Calculated properties

Task: estimate the DFT (LDA) result for Co3Se4 (space group C2/m).
Answer: calculated band gap E_g 0.00 eV

Task: estimate the HSE06@PBE result for a (0001)-oriented slab of silicon(IV) oxide (SiO₂) (about 9 Å thick, with Se for the outermost O).
Answer: calculated band gap E_g 3.56 eV